| Compound | Symmetry | Functional | V/N [A^3/atom] |
|---|---|---|---|
| Eu4CmO(BO3)3 | Cm | r2SCAN | 14.1 |